When the (001) surface of Ag3Rh(PO4)2 (C2/m) (ending in half a plane of Ag over O, from the bulk band edges) is calculated with HSE, the electron affinity is 3.12 eV.

When the (011) facet of BaNpO2(PO4)·H2O (P2_1/c) (terminated by H (out of OH), with O (out of OH), NpO2 (out of NpO2H), O, H (out of NpO2H), H, H (out of OH), O (out of OH) and P beneath, from the bulk band edges) is calculated with HSE, the electron affinity is 2.14 eV.

When the (10-1) surface of CaYCuTe3 (P21/m) (ending in Ca over Te, from the bulk band edges) is calculated with HSE, the electron affinity is 3.12 eV.

When the (11-20) facet of K3MnCrO8 (R3m) (terminated by 2 O, with K3MnCrO4 beneath, from the bulk band edges) is calculated with HSE, the electron affinity is 5.45 eV.

We ran HSE on the (100) surface of Cu2CdGeSe2S2 (C2) (ending in half a plane of Cu over SeS, from the bulk band edges) and found that its electron affinity is 4.16 eV.

We ran r²SCAN+rVV10 on the (110) facet of VTe4 (P4/mcc) (Te-terminated, with Te and V beneath, from the bulk band edges) and found that its electron affinity is 4.29 eV.

We ran HSE on the (100) facet of mullite-type Bi2Fe2Ga2O9 (Bi-terminated, with GaO beneath, from the bulk band edges) and found that its electron affinity is 2.24 eV.

When the (010) facet of Ca3VN3 (Cmcm) (terminated by 3 Ca, with 3 N beneath, from the bulk band edges) is calculated with r²SCAN, the electron affinity is 1.27 eV.

We ran r²SCAN on the (101) facet of Rb2Pt(CN)4 (Imma) (N-terminated, with Rb beneath, from the bulk band edges) and found that its electron affinity is 3.47 eV.

We ran HSE on the (110) surface of MgHgZn2S4 (I-42m) (ending in Zn2S2 over MgHgS2, from the bulk band edges) and found that its electron affinity is 4.16 eV.

When the (100) facet of YScO2S (P4mm) (terminated by a half-occupied layer of ScOS, with YO beneath, from the bulk band edges) is calculated with HSE, the electron affinity is 1.76 eV.

We ran HSE on the (100) facet of breyite (CaSiO3) (P-1) (terminated by O (out of CaO), with O, Ca (out of CaO) and SiO beneath, from the bulk band edges) and found that its electron affinity is 1.99 eV.

We ran r²SCAN on the (010) surface of Al2Mo3O12 (Pbcn) (ending in 4 O over Mo and 2 Mo, from the bulk band edges) and found that its electron affinity is 6.03 eV.

We ran HSE on the (01-1) facet of C36H34N2NiO6 (P-1) (H-terminated, with H (out of C2OH), H, CH, H, H (out of CH2), C2H (out of C3H2), C (out of CN), N (out of CN), CH (out of C3H2), CH (out of CH2), H, C, C2O (out of C2OH) and 3 H beneath, from the bulk band edges) and found that its electron affinity is 2.40 eV.

We ran r²SCAN+rVV10 on the (100) facet of CuIn2AsTe2 (I-4m2) (CuIn2AsTe2-terminated, with CuIn2AsTe2 beneath, from the bulk band edges) and found that its electron affinity is 4.58 eV.

When the (11-20) facet of Sr3In(BO3)3 (R-3) (SrO-terminated, with Sr beneath, from the bulk band edges) is calculated with r²SCAN, the electron affinity is -0.14 eV.

When the (011) facet of Y2Se2S (Immm) (Se-terminated, with Y beneath, from the bulk band edges) is calculated with r²SCAN+rVV10, the electron affinity is 4.54 eV.

When the (101) surface of TlAgS (Pnma) (ending in Ag over Tl2S, from the bulk band edges) is calculated with r²SCAN, the electron affinity is 3.61 eV.

When the (100) facet of arsenopyrite FeAsS (S-terminated, with Fe beneath, from the bulk band edges) is calculated with r²SCAN, the electron affinity is 4.90 eV.

When the (110) facet of ordered ZnSn0.5Ge0.5N2 (I-4) (ZnGeN2-terminated, with N beneath, from the bulk band edges) is calculated with r²SCAN, the electron affinity is 5.02 eV.

When the (001) facet of NH4AlF4 (P4_2/mbc) (terminated by a half-occupied layer of H, with a half-occupied layer of N, a half-occupied layer of H and F beneath, from the bulk band edges) is calculated with HSE, the electron affinity is -1.98 eV.

We ran r²SCAN on the (101) facet of Cu2InBSe4 (I-4) (Se-terminated, with B beneath, from the bulk band edges) and found that its electron affinity is 4.37 eV.

When the (10-11) facet of triple perovskite Ba3NiNb2O9 (terminated by a half-occupied layer of NiO2, with BaO beneath, from the bulk band edges) is calculated with HSE, the electron affinity is 1.94 eV.

When the (112) facet of TiGeO4 (I-4m2) (terminated by 2 O, with TiGe beneath, from the bulk band edges) is calculated with r²SCAN, the electron affinity is 5.57 eV.